First-principles data

Within r2SCAN, TiSnO$_{4}$ (space group Cmmm) is found to have a density of 5.67 g/cm³, an energy above competing phases of 25 meV/atom and a cohesive energy of 5.79 eV/atom.

Within r²SCAN+U, Ba$_{2}$ZnMoO$_{6}$ (space group R-3m) is found to have a density of 6.38 g/cm³ and an energy above competing phases of 31 meV/atom.

LiSbTe$_{2}$ (space group R-3m) was studied in r²SCAN+rVV10, where its density equals 5.68 g/cm³, its energy above competing phases equals 21 meV/atom and its cohesive energy equals 2.86 eV/atom.

BaZnOS (space group P6$_{3}$mc) was studied in r2SCAN, where its density equals 4.85 g/cm³, its energy above competing phases equals 66 meV/atom and its cohesive energy equals 4.31 eV/atom.

Within r2SCAN, Ca3Ga3TaSi2O14 (space group P321) is found to have a density of 4.63 g/cm³, an energy above competing phases of 5 meV/atom and a cohesive energy of 6.00 eV/atom. In the lab, it shows a density of 4.63 g/cm³ (langasite type, single crystal, 298 K).

Within r2SCAN, ScAsSe (space group Pnma) is found to have a density of 5.56 g/cm³, an energy above competing phases of 87 meV/atom and a cohesive energy of 4.50 eV/atom.

Within r2SCAN, PmMn$_{2}$O$_{6}$ (space group P-31m) is found to have a density of 5.54 g/cm³, an energy above competing phases of 19 meV/atom and a states at Fermi level of 0.55 per eV per atom.

Within r²SCAN+rVV10, K$_{2}$MnS$_{2}$ (space group Ibam) is found to have a density of 2.51 g/cm³, an energy above competing phases of -39 meV/atom and a cohesive energy of 3.64 eV/atom.

Al$_{7}$TaSi$_{16}$O$_{42}$(O$_{2}$)$_{3}$ (space group P1) (spin-unpolarized) was studied in r²SCAN+rVV10, where its density equals 3.05 g/cm³ and its cohesive energy equals 6.39 eV/atom.

In$_{3}$Ga$_{6}$Se$_{8}$ (space group Pm) (spin-unpolarized) was studied in r2SCAN, where its density equals 4.63 g/cm³, its cohesive energy equals 3.17 eV/atom and its states at Fermi level equals 0.268 per eV per atom.

Within HSE06, Rb$_{3}$NaNb$_{4}$(PO$_{4}$)$_{8}$ (space group P1) (spin-unpolarized) is found to have a density of 2.98 g/cm³.

Within r²SCAN+U, CrP$_{3}$O$_{9}$ (space group P-6c2) is found to have a density of 2.72 g/cm³ and an energy above competing phases of 19 meV/atom.

Within r2SCAN, Mg$_{8}$CrIr$_{7}$F$_{48}$ (space group R-3) is found to have a density of 5.24 g/cm³, an energy above competing phases of 1 meV/atom and a cohesive energy of 4.28 eV/atom.

Within r²SCAN+rVV10, HgTe (space group F-43m) (spin-unpolarized) is found to have a density of 7.83 g/cm³, a cohesive energy of 1.76 eV/atom and a states at Fermi level of 0.005 per eV per atom. In experiments on HgTe (F-43m), the cohesive energy is 1.6 eV per atom (298 K). In experiments on HgTe (zincblende, F-43m), the density is 8.12 g/cm³ (300 K).

Co23Rh24IrAs24 (space group Pm) was studied in r2SCAN, where its density equals 10.29 g/cm³, its energy above competing phases equals 125 meV/atom, its cohesive energy equals 4.62 eV/atom and its states at Fermi level equals 0.52 per eV per atom.

Zr$_{4}$In$_{2}$N (space group I4$_{1}$/amd) was studied in r2SCAN, where its density equals 7.38 g/cm³, its energy above competing phases equals 51 meV/atom, its cohesive energy equals 5.44 eV/atom and its states at Fermi level equals 0.42 per eV per atom.

V$_{36}$Rh$_{17}$IrC$_{18}$ (space group P-6m2) was studied in r2SCAN, where its density equals 8.10 g/cm³, its energy above competing phases equals 14 meV/atom, its cohesive energy equals 6.18 eV/atom and its states at Fermi level equals 0.75 per eV per atom.

LiCuGa (space group P6$_{3}$/mmc) was studied in r2SCAN, where its density equals 5.72 g/cm³, its energy above competing phases equals 37 meV/atom, its cohesive energy equals 3.00 eV/atom and its states at Fermi level equals 0.27 per eV per atom.

AuP2 (space group P21/c) was studied in r2SCAN, where its density equals 7.48 g/cm³, its energy above competing phases equals 81 meV/atom and its cohesive energy equals 3.45 eV/atom.

LiSnSbSe$_{3}$ (space group P2$_{1}$/c) was studied in r²SCAN+rVV10, where its density equals 5.32 g/cm³, its energy above competing phases equals 25 meV/atom and its cohesive energy equals 3.28 eV/atom.

Within r2SCAN, Ba$_{7}$Ti$_{2}$Nb$_{4}$O$_{21}$ (space group R-3m) is found to have a density of 6.14 g/cm³, an energy above competing phases of 1 meV/atom and a cohesive energy of 6.47 eV/atom.

Within r2SCAN, HfTaVN (space group P4/nmm) is found to have a density of 12.64 g/cm³, an energy above competing phases of 124 meV/atom, a cohesive energy of 6.85 eV/atom and a states at Fermi level of 0.68 per eV per atom.

Within r²SCAN+U+rVV10, ZnMn2O6 (space group P-31m) is found to have a density of 5.19 g/cm³ and a states at Fermi level of 0.263 per eV per atom.

SrSm$_{2}$Mo$_{4}$O$_{16}$ (space group C2/c) was studied in HSE06, where its density equals 5.28 g/cm³.

Within r²SCAN+D4, NiAs-type ZrTe is found to have a density of 7.60 g/cm³ and a states at Fermi level of 0.368 per eV per atom.

ordered PbTe$_{0.5}$S$_{0.5}$ (space group R-3m) was studied in r²SCAN+rVV10, where its density equals 7.95 g/cm³, its energy above competing phases equals 23 meV/atom and its cohesive energy equals 3.50 eV/atom.

Ba$_{2}$GeO$_{4}$ (space group I4/mmm) was studied in r²SCAN+U, where its density equals 6.57 g/cm³ and its energy above competing phases equals 153 meV/atom. Measurements on Ba2GeO4 (orthorhombic, Pnma) find a density of 5.71 g/cm³.

Pt$_{5}$ZnSi (space group P4/mmm) was studied in r2SCAN, where its density equals 16.73 g/cm³, its energy above competing phases equals 23 meV/atom, its cohesive energy equals 5.46 eV/atom and its states at Fermi level equals 0.60 per eV per atom.

LaNiSb (space group P6$_{3}$/mmc) was studied in vdW-DF-cx, where its density equals 7.67 g/cm³, its energy above competing phases equals -27 meV/atom and its states at Fermi level equals 0.35 per eV per atom.

Within r2SCAN, Ba24Te15SO72 (space group P3m1) is found to have a density of 6.24 g/cm³, an energy above competing phases of 34 meV/atom and a cohesive energy of 4.74 eV/atom.

Within r²SCAN+rVV10, CaP$_{3}$ (space group C2/m) is found to have a density of 2.77 g/cm³, an energy above competing phases of -34 meV/atom, a cohesive energy of 3.98 eV/atom and a states at Fermi level of 0.02 per eV per atom.

MnPt$_{4}$Cu$_{3}$ (space group I4/mmm) was studied in r2SCAN, where its density equals 15.48 g/cm³, its energy above competing phases equals 7 meV/atom, its cohesive energy equals 5.04 eV/atom and its states at Fermi level equals 0.41 per eV per atom.